Computed values

* Si dangling bond (backed by three O) with Sb in place of the Si near the interface of SiO2 on Si0.5Ge0.5(001) strained to Si, distance from interface 2 into the amorphous SiO2: 3.2 Å: DFT-HSE06 (remark: one site in one model; shallow levels aren't counted) charge state stable throughout the band gap of Si0.5Ge0.5 0.00 e